{"compound": "AlEt3 adsorbed on Si(110), with one H on each top Si atom", "system": "coverage 0.80 per nm², intact", "method": "ωB97M-V//r2SCAN+rVV10", "remark": "not checked against measurements; counts from the monomer, though the vapour can be largely dimers", "adsorption energy (negative if bound) [eV]": -0.71}
{"compound": "TaN", "space_group": "P-6m2", "system": "WC-type crystal, [1-100] shear loading on (0001), cell otherwise free to relax", "method": "r2SCAN", "bond distance r_Ta–N (bond with the largest elongation, shear strain 0%) [Å]": 2.226, "bond distance r_Ta–N (bond with the largest elongation, shear strain 1.4%) [Å]": 2.242, "bond distance r_Ta–N (bond with the largest elongation, shear strain 3.5%) [Å]": 2.267, "bond distance r_Ta–N (bond with the largest elongation, shear strain 7%) [Å]": 2.317, "bond distance r_Ta–N (bond with the largest elongation, shear strain 10.5%) [Å]": 2.379, "bond distance r_Ta–N (bond with the largest elongation, shear strain 14%) [Å]": 2.472}
{"compound": "aqueous half-reaction [SnF4(OH)2]²⁻ + 2 H⁺ + 2 e⁻ ⇌ [SnF4]²⁻ + 2 H2O", "method": "ωB97M-V/C-PCM//B3LYP-D4 with no outer waters", "remark": "the same calculation in ωB97M-V/SMD missed its lab check", "standard reduction potential vs. SHE [V]": -0.05}
{"compound": "elementary step SiCl2CH2CHCH2* → CH2CHCH2* + SiCl2* on NiSi(111) with mixed Ni/Si termination", "method": "r2SCAN+rVV10//rev-vdW-DF2", "remark": "not checked against measurements", "energy of reaction with all species adsorbed separately [eV]": -0.52}
{"compound": "reaction NH* + O* → OH* + N* on N/Ti-terminated TiN(100)", "method": "r2SCAN+rVV10//rev-vdW-DF2", "remark": "the same calculation in rev-vdW-DF2 missed its lab check", "activation energy Ea (reference: reactants adsorbed separately) [eV]": 1.37}
{"compound": "Si2N2O (amorphous)", "system": "one He atom, energetically preferred site in one glass model, centered 2.58 Å from the nearest atom of the unperturbed network, closest approach He–O at 2.60 Å, guest at rest", "method": "r2SCAN+rVV10", "remark": "a learned potential made the glass", "rigid-host harmonic ω_max of the guest [1/cm]": 250, "2nd highest guest harmonic frequency in the frozen-host approximation [1/cm]": 200, "3rd largest harmonic wavenumber of the guest species with the host immobilized [1/cm]": 150}
{"compound": "InGaZnO4", "space_group": "P2/m", "system": "Li_Zn–V_O complex, cation-ordered structure, O site coordinated by 3 In + 1 Zn, average distance 2.12 Å, total magnetic moment 0 μB for q = +1 and 1 μB for q = 0, metastable configuration for q = +1", "method": "DD-r2SCAN", "remark": "one charge is never the lowest (negative U)", "mass-weighted displacement ΔQ between charge states +1 and 0 [amu^½ Å]": 4.18, "maximum ionic displacement between the +1 and 0 charge states [Å]": 0.18}
{"compound": "clean (110) surface of tungsten", "system": "reaction Hf(NMe2)4 → C8H23HfN4* + H* (by C-H scission; Hf(NMe2)4 = tetrakis(dimethylamido)hafnium) at a full inhibitor layer of HCOOH (bound by HCOOH → CHO2* + ½ H2; 7.4 per nm²), slab cell with a surface area of 1.48 nm²", "method": "rev-vdW-DF2//r2SCAN+rVV10", "remark": "not checked against measurements; the inhibitors move aside, over an unknown barrier", "ΔETS (vs. separated reactants) [eV]": 0.30, "transition-state energy relative to the adsorbed state [eV]": 1.28, "TS energy on the inhibited surface relative to that on the uninhibited surface, each at its best site [eV]": 3.34, "ΔEr for forming the adsorbed products from the non-interacting reactants [eV]": -0.69}
{"compound": "amorphous SiO2 with 4.1 OH per nm²", "system": "tricarbonyl(cycloheptatriene)molybdenum adsorbed on a full inhibitor layer of (dimethylamino)trimethylsilane (bound by SiMe3(NMe2) + H* → SiC3H9* + C2H7N; 2.8 per nm²), less one molecule per cell,, 1.45 nm² cell", "method": "HSE06-D3(BJ)//r2SCAN+rVV10", "remark": "not checked against measurements; one patch of a glass that a learned potential made; the slab has a lower form", "adsorption energy of the intact molecule, negative when bound [eV]": -0.83}
{"compound": "clean (0001) surface of ruthenium", "system": "tricarbonyl(trimethylenemethane)ruthenium adsorbed on a full inhibitor layer of 1-hexyne (bound by BuCCH → C6H9* + ½ H2; 6.3 per nm²), less one molecule per cell,, 10 Pa gas pressure, 1.57 nm² cell", "method": "transition-state theory on r2SCAN+rVV10", "remark": "not checked against measurements; with estimated vibrations", "log10 of the equilibrium site occupancy (fraction of sites) by the intact molecule at 250 °C, neglecting reactions": -10.3}
{"compound": "tetragonal (P42/nmc) ZrO2 with Ca on 3.12% of the cation sites and compensating vacancies on 1.56% of the O sites", "system": "clamped to the polar phase's (111) plane at -1% biaxial strain, in its own lowest orientation, one quasi-random Zr31CaO63 cell", "method": "HSE06 on r2SCAN+rVV10 geometries", "remark": "not checked against measurements", "calculated E_gap (counting any defect levels) [eV]": 5.6}
{"compound": "NbBr3⁻ formation by electron attachment to gas-phase NbBr4 with loss of a neutral bromine atom", "method": "PBE0-D3(BJ)//ωB97X-D3(BJ)", "remark": "not checked against measurements", "thermochemical reaction threshold ΔE(0 K) [eV]": 1.23}
{"compound": "amorphous Si3N4 with 4.3 NH2 and 4.3 NH per 100 Å² of surface", "system": "reaction N-H* + SiH2I2 → N-SiH2I* + HI, slab cell with a surface area of 1.16 nm²", "method": "rev-vdW-DF2//r2SCAN+rVV10", "remark": "r2SCAN+rVV10 missed its lab check on barriers; its edge-sharing tetrahedra may be unusually reactive; one patch of a glass that a learned potential made; the adsorbed molecule has a nearly broken bond; the slab has a lower form", "transition-state energy relative to the adsorbed state [eV]": 0.40}
{"compound": "bare CoSi2(111), ending in a Si-Co-Si trilayer", "system": "C atom (in CH3Cl2Si; bonded to 3 H and Si) of reacted SiMeCl3 (split into CH3Cl2Si (on Co and Si) and Cl (on Co and Si)), coverage 0.91 per nm²", "method": "r2SCAN on r2SCAN+rVV10 geometries", "remark": "other products may be lower", "C Bader charge (ground state) [e]": -0.78, "C Bader charge (core-hole state, incl. hole charge) [e]": -1.42, "adsorbate Bader electron gain in the core-hole state (overstates charge transfer)": 0.58}
{"compound": "one Rh atom on free-standing monolayer GaS with one S vacancy in the upper face", "system": "where it lands from above, in a periodic sheet of 63 atoms", "method": "r2SCAN+rVV10", "HOMO energy relative to the vacuum level on the atom's side [eV]": -6.15, "E_LUMO − E_vac (atom side) [eV]": -5.60}
{"compound": "4H-SiC", "system": "B_Si–V_C complex, C at the h site, Si at the k site, total moment 0 μB for q = +1 and 1 μB for q = 0, metastable geometry for q = +1", "method": "DD-r2SCAN", "mass-weighted displacement ΔQ between charge states +1 and 0 [amu^½ Å]": 1.49, "maximum ionic displacement between the +1 and 0 charge states [Å]": 0.16}
{"compound": "monoclinic ZrO2", "space_group": "P21/c", "system": "interstitial Zr, charge -1, spin 1/2, about C1 symmetry, nucleus: O with 4 Zr at 2.14 to 2.26 Å, 2.15 Å from the atom with the most spin", "method": "r2SCAN on HSE06 geometries", "remark": "in a test radical the isotropic part was over 25% off the all-electron value", "a_iso(¹⁷O) [MHz]": -6.38, "anisotropic part b of the ¹⁷O hyperfine interaction (A∥ = a_iso + 2b) [MHz]": -2.20}
{"compound": "zircon-type HfSiO4", "system": "V_Hf center, charge -1, spin 1/2, about C1 symmetry, nucleus: Hf with 8 O at 2.10 to 2.26 Å, 4.55 Å from the atom with the most spin", "method": "HSE06", "remark": "this charge is never the stable one; the isotropic part lacks core polarization", "¹⁷⁷Hf HFC principal value Aii (lowest in magnitude) [MHz]": -1.07, "¹⁷⁷Hf principal hyperfine coupling constant (middle by magnitude) [MHz]": -1.21, "¹⁷⁷Hf HFC principal value Aii (greatest in magnitude) [MHz]": -1.28}
{"compound": "PtSi(011) (Si termination, axes b < a < c) with a CH adlayer", "system": "lateral cell area: 1.58 nm²", "method": "r2SCAN+rVV10//rev-vdW-DF2", "remark": "not checked against measurements; the surface itself rearranges; lies above a mixture of thinner and denser layers in rev-vdW-DF2; may be too high, as it was run without spin", "ΔEf per adsorbate at 2.5 nm^-2 vs. CH4(g) and H2(g), mean [eV]": 1.95, "ΔEf per adsorbate at 5.1 nm^-2 vs. CH4(g) and H2(g), mean [eV]": 1.93}
{"compound": "reaction SiF3(NH2)⁺(g) → SiF2(NH2)⁺(g) + F(g)", "method": "ωB97M-V//ωB97X-D3(BJ)", "remark": "not checked against measurements", "E_diss at 0 K [eV]": 3.80}
{"compound": "interstitial F at the Σ11 (113)[1-10] symmetric tilt grain boundary in L12 Al3Sc", "system": "one solute per 1.11 nm² of boundary area", "method": "RPBE", "remark": "not checked against measurements", "free-surface minus interface segregation energy per solute atom (Rice-Wang, negative = embrittling), with the most stable site on either fracture surface [eV]": -1.68}
{"compound": "diamond (C)", "system": "Si_C–H_i complex, charge -1, C3v symmetry, local vibrational mode: the highest of 2, mainly a stretch of Si-H", "method": "RPBE at r2SCAN's lattice", "harmonic wavenumber [1/cm]": 2682}
{"compound": "initially bare Si0.5Ge0.5(100), with buckled dimers (p(2×2)), after adsorbing 6.5 HCl per nm²", "system": "reaction HCl(g) → HCl(surface, split or whole), A = 1.23 nm² per surface cell", "method": "HSE06//r2SCAN+rVV10", "remark": "r2SCAN+rVV10 missed its lab check on metals; a rebuilt layer, which a real surface needn't reach; one random arrangement of the alloy", "mean ΔE_rxn from zero up to this coverage [eV]": -1.55, "mean ΔE_rxn from 4.9 nm⁻² up to this coverage [eV]": -0.75}
{"compound": "single Ir adatom on the Ir_0.75Al_0.25 surface alloy on Ir(111) (alloyed in the top layer only)", "method": "r2SCAN+rVV10", "remark": "not checked against measurements; the added element's arrangement is assumed", "Ed (hopping, easiest direction) [eV]": 0.338}